Calculated properties

HSE06 predicts that a 2D sheet of antimony(III) telluride (No. 166) (2 layers) has an electron affinity of 4.1 eV.

LDA gives a neutral Sb-on-Bi antisite in BiSbSTe2 (R3m) (35-atom cell) a computed gap between filled and empty levels of 0.142 eV.

WC predicts that a slab model of the (110) surface of tungsten (about 11 Å thick, with Ta for the outermost W) has a work function of 4.9 eV.

GGA-PBEsol predicts that the AlAs4Ga4P(010) surface (No. 8) (4.0 Å film) has an ionization potential of 5.4 eV.

r²SCAN gives Cd4PbS5 (No. 12) a shortest distance between two atoms of 2.674 Å.

r2SCAN+D3(BJ) predicts that HfSe2Te2Zr (No. 164) (remark: doubtful) has a density of states within about 0.4 eV of the Fermi level of 0.215 states/eV per atom.

AM05 predicts that the (11-20) surface of NaBiTe2 (R-3m) (4.5 Å film) (remark: doubtful: it includes the strain energy of another functional's geometry) has a surface energy of 0.2 J/m².

LDA predicts that the (001) surface of orthorhombic InS (Pnnm) (3.9 Å film) (remark: doubtful: it includes the strain energy of another functional's geometry) has a surface energy of 0.4 J/m².

GGA-PBE predicts that the COZr2(10-10) surface (No. 166) (3.8 Å film) has a surface energy of 2.2 J/m².

GGA-PBE predicts that the CoNi2Si6(100) surface (No. 139) (7.6 Å film) has a density of states within about 0.2 eV of the Fermi level of 0.279 states/eV per atom.

r2SCAN+rVV10 gives the (001) surface of FeTi2S4 (C2/m) (5.0 Å film) (remark: doubtful) a work function of 5.2 eV.

GGA-PBEsol gives zinc metasilicate (No. 72) a highest zone-centre vibration of the computed cell of 1106 cm⁻¹.

LDA predicts that the (11-20) surface of Ga2Al2PAs3 (R3m) (3.9 Å film) has a computed smallest direct gap of 1.906 eV.

GGA-PBEsol gives the indium(100) surface (No. 139) (3.8 Å film) (remark: doubtful) a density of states within about 0.2 eV of the Fermi level of 0.507 states/eV per atom.

RPBE predicts that the As2GaIn2P(010) surface (No. 8) (8.3 Å film) has an ionization potential of 5.0 eV.

SevenNet-0 (machine-learned potential) predicts that lanthanum lutetium oxide (No. 74) has a shear modulus (Hill average) of 62.26 GPa, a Young's modulus (Hill average) of 161.7 GPa, a highest zone-centre vibration of the computed cell of 633.6 cm⁻¹, a Poisson's ratio (Hill average) of 0.299, a longitudinal speed of sound in a polycrystal of 5.180 km/s and a transverse speed of sound in a polycrystal of 2.774 km/s.

optB86b-vdW gives the Cu2Sb-type manganese aluminum germanide(100) surface (7.7 Å film) a density of states within about 0.2 eV of the Fermi level of 0.667 states/eV per atom, a spin polarisation near the Fermi level of -13.25 % and a largest spin moment on one atom of 2.540 μB.

PW91 predicts that Li2MoO6Ti (No. 146) has a computed band gap of 2.4 eV.

PET-OMat-S (machine-learned potential) predicts that a Mg-on-Al substitution (next to 1 As and 3 P) in Al3As4Ga3P2 (No. 156) (1 in 9) has a substitution energy of 0.4 eV.

LDA gives SnGe7C4 (P3m1) (remark: doubtful) a density of states within about 0.4 eV of the Fermi level of 0.164 states/eV per atom.

LDA predicts that the GaIn2N3(100) surface (No. 36) (5.2 Å film) has an ionization potential of 5.1 eV.

GGA-PBEsol gives the Co4Fe2Ni(100) surface (No. 12) (9.9 Å film) a surface energy of 3.0 J/m².

vdW-DF-cx gives an Ag-on-Si substitution in O4SiSn (No. 65) (1 in 4) (remark: doubtful: it includes the strain energy of another functional's geometry) a substitution energy of 8.8 eV.

GGA-PBE gives the Ge2NiPt(010) surface (No. 14) (5.9 Å film) a work function of 4.7 eV.

PET-MAD-S 1.6 (machine-learned potential) predicts that a Mo-on-Ti substitution in Hf2N5Ti2Zr (No. 12) (1 in 6) has a substitution energy of 3.1 eV.

GGA-PBEsol gives In5Sn (C2/m) a computed band gap of 0.0 eV.

BLYP predicts that a neutral Cu interstitial in Bi2GeTe4 (No. 166) (28-atom cell, from the pure elements) (remark: doubtful: it includes the strain energy of another functional's geometry) has a defect formation energy of 1.0 eV.

SCAN predicts that a neutral O-site vacancy in Ge2N2O (No. 36) (30-atom cell, from the pure elements) (remark: doubtful: it includes the strain energy of another functional's geometry) has a defect formation energy of 3.4 eV.

revPBE gives a Sb-on-In substitution in In3La (No. 221) (8.33% Sb) a density of states within about 0.4 eV of the Fermi level of 0.520 states/eV per atom.

GGA-PBE gives a Cd-on-Bi substitution in BiO3Ru (No. 161) (1 in 6) a substitution energy of -0.1 eV.

LDA gives the Ni4Pd(001) surface (No. 12) (10.6 Å film) (remark: doubtful: it includes the strain energy of another functional's geometry) a surface energy of 3.5 J/m².

r²SCAN gives an In-on-Cd substitution in CdMg3S4 (No. 160) (under -1.5% of biaxial strain in the (111) plane, 1 in 4) a largest spin moment on one atom of 0.254 μB.